interstitial H near the Al2O3/In-terminated InP(001) interface, 4.4 Å into the amorphous Al2O3 from interface 1, the upper cation-terminated (001) face of InP against Al2O3, bonded to 1 O at charge +1, bonded to 2 Al at charge -1 by HISS (remark: one site in one model; a metastable level in HSE06; the same calculation in HSE06 missed its lab check) → thermodynamic charge-state transition energy (0/-1) from the valence band top of InP 0.84 eV
P vacancy near the HfO2/In-terminated InP(001) interface, 2.0 Å into the InP from interface 2, the lower cation-terminated (001) face of InP against HfO2, at a site bonded to 4 In by TASK (remark: one site in one model; the defect moves or rebonds away from this site; includes a wider rearrangement of the stack; not converged with the cell's size; the same calculation in HSE06 missed its lab check) → thermodynamic charge-state transition energy (-1/-3) from the valence band top of InP 1.62 eV